With r2SCAN, we obtain for the double perovskite ScSr2SbO6 (1 0 0) surface (space group P21/c, #14) an E_surf of 1.50 J/m^2. With PBEsol, we obtain for the (10-1) surface of NaCaHgAlS4 (space group Pc) an E_surf of 0.36 J/m^2. With r2SCAN, we obtain for the Ti2Ni-type NiHf2 (1 1 1) surface (spin-unpolarized) an E_surf of 2.08 J/m^2. Calculations on the orthorhombic ZrFr2O3 (0 1 0) surface (space group Cmce, #64) with PBEsol yield an E_surf of 0.13 J/m^2. Calculations on the trigonal SnPrNaS3 (01-13) surface (space group P3m1, #156) with r2SCAN+rVV10 yield an E_surf of 0.48 J/m^2. With r2SCAN, we obtain for the monoclinic Cr2FeTe4 (3 0 -1) surface (space group C2/m, #12) an E_surf of 0.37 J/m^2. With r2SCAN, we obtain for the (0 1 0) face of vanadium dioxide(B) an E_surf of 0.83 J/m^2. With r2SCAN, we obtain for the chalcopyrite-type zinc germanium phosphide (1 0 2) surface an E_surf of 0.93 J/m^2. Calculations on the (210) surface of NiSb2O6 (space group P42/mnm) with r2SCAN+U (remark: may be polar) yield an E_surf of 1.65 J/m^2. Calculations on the (0 2 1) face of monoclinic nitryl fluoride (NO2F) (space group C2/c, #15) with r2SCAN+rVV10 yield an E_surf of 0.11 J/m^2. Calculations on the (21-30) face of hexagonal tungsten trioxide (WO3) (space group P6, #168) with r2SCAN (remark: may be polar) yield an E_surf of 1.06 J/m^2. Calculations on the trigonal Ta3Sc2CoBa6O18 (10-10) surface (space group P-3m1, #164) (spin-unpolarized) with r2SCAN+rVV10 yield an E_surf of 1.69 J/m^2.